Computed values

formula & symmetry & system & method & frequency at 50% cumulative lattice thermal conductivity [cm⁻¹] & frequency at 90% cumulative lattice thermal conductivity [cm⁻¹] \\
\hline
GaSiTe & R-3m & at 300 K & r2SCAN+rVV10 & 57 & 165 \\
half-Heusler TaFeSb & F$\bar{4}$3m & at 300 K & DFT-r2SCAN & 94 & 168 \\
β-CuAlCl$_4$ & - & at 300 K & r2SCAN+rVV10 & 25 & 47 \\
tungsten molybdenum selenide W$_7$MoSe$_{16}$ & P$\bar{6}$m2 & at 300 K & r2SCAN+rVV10 & 59 & 103 \\
Gd$_3$CuSiS$_7$ & P6$_3$ & at 300 K & DFT-r2SCAN & 39 & 90 \\
cadmium uranium oxide Cd$_2$UO$_5$ & C2/c & at 300 K & DFT-r2SCAN & 50 & 499 \\
lanthanum tin sulfide La$_2$SnS$_5$ & Pbam & at 300 K & DFT-r2SCAN & 57 & 145 \\
titanium platinum bismuth antimonide Ti$_3$Pt$_4$Bi$_2$Sb$_2$ & I$\bar{4}$2m & at 600 K & DFT-r2SCAN & 37 & 79 \\
magnesium tungsten oxide MgWO$_4$ & C2/c & at 600 K & r2SCAN+rVV10 & 62 & 401 \\
dysprosium nickel gallium selenide Dy$_3$NiGaSe$_7$ & P6$_3$ & at 300 K & DFT-r2SCAN & 28 & 71 \\
CsLuCdTe3 & Cmcm & at 300 K & r2SCAN+rVV10 & 31 & 75 \\
SbOF$_3$ & P2$_1$2$_1$2$_1$ & at 300 K & DFT-r2SCAN & 43 & 201 \\